| Formula | Space group | Case | Method | Calculated widest band gap in the vicinity of the Fermi level [eV] | Calculated HOMO-LUMO energy gap ΔEHL [eV] |
|---|---|---|---|---|---|
| sodium lithium yttrium sulfide (NaLiY₂S₄) | C2/m, #12 | - | DFT (r2SCAN) | 2.623 | 2.623 |
| Mg₂SSe | R3m, #160 | neutral point defect Oᵢ, 32 atoms/cell | HSE06@PBE | 3.351 | 3.351 |